r2SCAN with a full core hole predicts that an O atom (neighbours Ga at 1.87 Å (which has 4 O), In at 2.16 Å (5 O), Zn at 2.26 Å (5 O), In at 2.34 Å (5 O); 2.39 Å from the defect) at an O vacancy (charge +2; the missing O was bonded to 3 In and 1 Zn; nearest metals Zn at 1.7 Å, In at 2.2 Å, In at 2.3 Å, Ga at 3.1 Å and Ga at 3.3 Å) in amorphous form of InGaZnO<sub>4</sub> (1 eV broadening, energies calibrated against the measured ZnO peak) (remark: such values missed their lab check; a learned potential made the glass; includes a lasting rearrangement of the glass) has an O K-edge onset energy (σ = 0.25 Mb) of 531.73 eV, an O K-edge XAS centroid (528–548 eV) of 537.96 eV, a 1st peak energy in O K-XANES (of 2 peaks) of 533.5 eV and a position of the 2nd of 2 oxygen K-edge absorption peaks of 537.1 eV.